First-principles data

Compound	System	Functional	Remark	Result
clean Ru(0001)	ordered monolayer of the carboxylic acid C13H10O2 (R-COOH → RCOO* + ½ H2, R = biphenyl-4-yl), packing density 3.97 molecules/nm², 2 per supercell	BEEF-vdW on rev-vdW-DF2 geometries	not checked against measurements	monolayer formation energy per molecule from the uncoated substrate and the vapor (negative values favorable) -1.60 eV; substrate workfunction (WF) before SAM deposition 5.24 eV
bare monoclinic WO3(001) substrate	ordered monolayer of the carboxylic acid C3H6O2 (R-COOH → RCOO* + H*, R = ethyl, H* on a surface anion), packing density 1.84 molecules/nm², 1 per supercell	r2SCAN+rVV10 on rev-vdW-DF2 geometries	not checked against measurements; protons moved, so the layer isn't quite the equation's product	monolayer formation energy per molecule from the uncoated substrate and the vapor (negative values favorable) -1.48 eV
bare Cu(111)	ordered monolayer of the thiol C11H22S (R-SH → RS* + ½ H2, R = undec-10-enyl), 3.64 molecules per nm², 1 per cell	optB88-vdW on rev-vdW-DF2 geometries	not checked against measurements; without the metal adatoms that real thiolates bind	monolayer formation energy per molecule from the uncoated substrate and the vapor (negative values favorable) -2.27 eV
bare W(110)	ordered monolayer of the carboxylic acid C11H5F17O2 (R-COOH → RCOO* + ½ H2, R = 1H,1H,2H,2H-perfluorodecyl), 2.36 molecules per nm², 1 per cell	BEEF-vdW on rev-vdW-DF2 geometries	not checked against measurements	monolayer formation energy per molecule from the uncoated substrate and the vapor (negative values favorable) -2.67 eV; substrate workfunction (WF) before SAM deposition 5.05 eV
bare monoclinic HfO2(001) substrate	ordered monolayer of the carboxylic acid C11H5F17O2 (R-COOH → RCOO* + H*, R = 1H,1H,2H,2H-perfluorodecyl, H* on a surface anion), packing density 1.9 molecules/nm², 1 per supercell	optB88-vdW on rev-vdW-DF2 geometries	not checked against measurements; includes a rearrangement of the surface	monolayer formation energy per molecule from the uncoated substrate and the vapor (negative values favorable) -3.99 eV
bare (111) surface of Cu2O	ordered monolayer of the sulfonic acid C4H10O3S (R-SO3H → RSO3* + H*, R = butyl, H* on a surface anion), packing density 4.84 molecules/nm², 3 per supercell	rev-vdW-DF2	not checked against measurements; a non-stoichiometric surface may be more stable; not every molecule is bonded to the surface; protons moved, so the layer isn't quite the equation's product; includes a rearrangement of the surface	monolayer formation energy per molecule from the uncoated substrate and the vapor (negative values favorable) -1.83 eV; areal reaction energy ΔE/A (uncoated surface and gas as reference, ΔE < 0 favorable) -8.9 eV/nm²
bare Ta(110)	ordered monolayer of the phosphonic acid C4H11O3P (R-PO(OH)2 → RPO3H* + ½ H2, R = butyl), 5.21 molecules per nm², 2 per cell	rev-vdW-DF2	not checked against measurements; a proton has passed between the heads, so the equation gives their average form	monolayer formation energy per molecule from the uncoated substrate and the vapor (negative values favorable) -3.08 eV; areal reaction energy ΔE/A (uncoated surface and gas as reference, ΔE < 0 favorable) -16.1 eV/nm²
bare rutile TiO2(110)	ordered monolayer of the thiol C12H26S (R-SH → RS* + H*, R = dodecyl, H* on a surface anion), 2.61 molecules per nm², 1 per cell	BEEF-vdW on rev-vdW-DF2 geometries	not checked against measurements; sensitive to the slab's thickness	monolayer formation energy per molecule from the uncoated substrate and the vapor (negative values favorable) -1.18 eV
Si(100)-(2×1), with one H on each dimer atom	ordered monolayer of the alkene C13H27N (Si-H* + R-CH=CH2 → Si-CH2CH2R*, R = 11-aminoundecyl), 3.38 molecules per nm², 2 per cell	rev-vdW-DF2	not checked against measurements	monolayer formation energy per molecule from the uncoated substrate and the vapor (negative values favorable) -2.44 eV; areal reaction energy ΔE/A (uncoated surface and gas as reference, ΔE < 0 favorable) -8.3 eV/nm²
clean Co(0001)	ordered monolayer of the thiol C11H24OS (R-SH → RS* + ½ H2, R = 11-hydroxyundecyl), packing density 5.44 molecules/nm², 2 per supercell	BEEF-vdW on rev-vdW-DF2 geometries	not checked against measurements	monolayer formation energy per molecule from the uncoated substrate and the vapor (negative values favorable) -1.94 eV; substrate workfunction (WF) before SAM deposition 5.14 eV
bare (0001) surface of α-Al2O3	ordered monolayer of the alcohol C10H5F17O (R-OH → RO* + H*, R = 1H,1H,2H,2H-perfluorodecyl, H* on a surface anion), packing density 3.41 molecules/nm², 2 per supercell	rev-vdW-DF2	not checked against measurements	monolayer formation energy per molecule from the uncoated substrate and the vapor (negative values favorable) -2.39 eV; areal reaction energy ΔE/A (uncoated surface and gas as reference, ΔE < 0 favorable) -8.1 eV/nm²
bare monoclinic ZrO2(-111) substrate	ordered monolayer of the thiol C2H6S (R-SH → RS* + H*, R = ethyl, H* on a surface anion), packing density 4.51 molecules/nm², 2 per supercell	optB88-vdW on rev-vdW-DF2 geometries	not checked against measurements; protons moved, so the layer isn't quite the equation's product	monolayer formation energy per molecule from the uncoated substrate and the vapor (negative values favorable) -1.31 eV
α-cristobalite SiO2(101) (4.9 single silanols/nm²)	ordered monolayer of the aminosilane C15H36N2Si (O-H* + R-SiMe2(NMe2) → O-SiMe2R* + HNMe2, R = 11-aminoundecyl), packing density 2.45 molecules/nm², 2 per supercell	rev-vdW-DF2	not checked against measurements	monolayer formation energy per molecule from the uncoated substrate and the vapor (negative values favorable) -1.60 eV; areal reaction energy ΔE/A (uncoated surface and gas as reference, ΔE < 0 favorable) -3.9 eV/nm²
bare Mo(110)	ordered monolayer of the thiol C11H22S (R-SH → RS* + ½ H2, R = undec-10-enyl), 4.09 molecules per nm², 2 per cell	r2SCAN+rVV10 on rev-vdW-DF2 geometries	not checked against measurements	monolayer formation energy per molecule from the uncoated substrate and the vapor (negative values favorable) -3.53 eV; substrate workfunction (WF) before SAM deposition 4.77 eV
bare Ni(111)	ordered monolayer of the thiol C4H10S (R-SH → RS* + ½ H2, R = butyl), 3.85 molecules per nm², 1 per cell	optB88-vdW on rev-vdW-DF2 geometries	not checked against measurements	monolayer formation energy per molecule from the uncoated substrate and the vapor (negative values favorable) -1.97 eV
bare Au(111)	ordered monolayer of the thiol C12H26S (R-SH → RS* + ½ H2, R = dodecyl), 4.58 molecules per nm², 1 per cell	rev-vdW-DF2	not checked against measurements; without the metal adatoms that real thiolates bind; without the herringbone reconstruction	monolayer formation energy per molecule from the uncoated substrate and the vapor (negative values favorable) -1.51 eV; areal reaction energy ΔE/A (uncoated surface and gas as reference, ΔE < 0 favorable) -6.9 eV/nm²
bare TiN(100)	ordered monolayer of the phosphonic acid C11H25O3P (R-PO(OH)2 → RPO3H* + ½ H2, R = undecyl), 3.2 molecules per nm², 2 per cell	optB88-vdW on rev-vdW-DF2 geometries	not checked against measurements	monolayer formation energy per molecule from the uncoated substrate and the vapor (negative values favorable) -4.38 eV
4H-SiC(0001), with one OH on each top Si atom	ordered monolayer of the silanetriol C8H20O3Si (O-H* + R-Si(OH)3 → O-Si(OH)2R* + H2O, R = octyl), packing density 3.49 molecules/nm², 2 per supercell	optB88-vdW on rev-vdW-DF2 geometries	not checked against measurements; on the hexagonally stacked one of this polytype's two terraces; the silanes aren't cross-linked	monolayer formation energy per molecule from the uncoated substrate and the vapor (negative values favorable) -1.29 eV